Calculations on the (101) surface plane of CeRuSiH (#129) (10.7-Å-thick slab) with GGA-PBEsol yield a density of states within about 0.2 eV of the Fermi level of 1.577 states/eV per atom, a spin polarisation near the Fermi level of 49.66 % and a largest spin moment on one atom of 0.577 μB. Calculations on a (001) film of InSn2 (about 7 Å thick) with GGA-PBEsol (remark: doubtful) yield a density of states within about 0.2 eV of the Fermi level of 0.695 states/eV per atom. Calculations on the (101) surface of HfTa2Al2 (P4/mbm) (10.8 Å film) with r2SCAN+SOC yield a density of states within about 0.2 eV of the Fermi level of 0.634 states/eV per atom. With HSE, we obtain for the (110) surface plane of Sr5AgZn4 (#123) (8.1-Å-thick slab) a density of states within about 0.2 eV of the Fermi level of 0.740 states/eV per atom. With r2SCAN+rVV10, we obtain for the (001) surface of WNiSi (Pnma) (3.5 Å film) a density of states within about 0.2 eV of the Fermi level of 0.698 states/eV per atom. With HSE, we obtain for the (100) surface plane of SrY4Se5 (#12) (11.8-Å-thick slab) a density of states within about 0.2 eV of the Fermi level of 0.336 states/eV per atom. Calculations on a (111) film of Ti3Te (~7 Å thick, outermost Ti replaced by Sn) with WC yield a density of states within about 0.2 eV of the Fermi level of 0.828 states/eV per atom. Calculations on the (100) surface plane of Fe7Co (#139) (4.0-Å-thick slab) with HSE (remark: doubtful: the run may have ended in a false, metastable or unconverged electronic or spin state) yield a density of states within about 0.2 eV of the Fermi level of 0.210 states/eV per atom and a spin polarisation near the Fermi level of -19.14 %.